DFT results

Task: estimate the r2SCAN on HSE06 geometries result for interstitial Pt in c-silicon (charge +1, spin 1/2, about C2h symmetry, nucleus: Si with 4 Si at 2.32 to 2.37 Å, 3.91 Å from the atom with the most spin, mean of 4 alike) (remark: probably depends on the cell's size; the isotropic part lacks core polarization).
Answer: A_iso(²⁹Si) -2.77 MHz and ²⁹Si dipolar hyperfine coupling T (A∥ = a_iso + 2T) -2.25 MHz

Task: estimate the DD-PBE0 on HSE06 geometries result for the complex formed by B at the Si position and C at the Si position in beta-silicon nitride (charge 0, spin 1/2, about C1 symmetry, nucleus: Si with 4 N at 1.72 to 1.73 Å, 1.72 Å from the atom with the most spin, the higher in isotropic coupling's size of 2 such) (remark: the isotropic part lacks core polarization).
Answer: A_iso(²⁹Si) 32.2 MHz and ²⁹Si dipolar hyperfine coupling T (A∥ = a_iso + 2T) 0.57 MHz

Q: What does r2SCAN on HSE06 geometries give for the complex formed by O at the C position and a Si-site vacancy in 3C-silicon carbide (F4̄3m, No. 216) (3C polytype, charge 0, spin 1, about C3v symmetry, nucleus: Si with 4 C at 1.88 to 1.89 Å, 4.65 Å from the atom with the most spin, mean of 3 alike) (remark: the isotropic part lacks core polarization)?
A: The A_iso(²⁹Si) is -1.65 MHz and the ²⁹Si dipolar hyperfine coupling T (A∥ = a_iso + 2T) is -0.36 MHz.

Task: estimate the PBEsol on HSE06 geometries result for interstitial H in quartz (silica) (P3₂21, No. 154) (charge 0, spin 1/2, about C2 symmetry, nucleus: Si with 4 O at 1.61 to 1.62 Å, 2.47 Å from the atom with the most spin, mean of 2 alike) (remark: this charge is never the stable one; the isotropic part lacks core polarization).
Answer: A_iso(²⁹Si) 3.73 MHz and ²⁹Si dipolar hyperfine coupling T (A∥ = a_iso + 2T) -0.66 MHz

Task: estimate the DFT-HSE06 result for B on Si's site next to a vacancy of N in Si2N2O (Cmc21) (charge -1, spin 1/2, about C1 symmetry, nucleus: Si with 1 O at 1.64 Å and 3 N at 1.71 to 1.75 Å, 4.84 Å from the atom with the most spin) (remark: this charge is never the stable one; the isotropic part lacks core polarization).
Answer: A_iso(²⁹Si) -25.4 MHz and ²⁹Si dipolar hyperfine coupling T (A∥ = a_iso + 2T) -1.71 MHz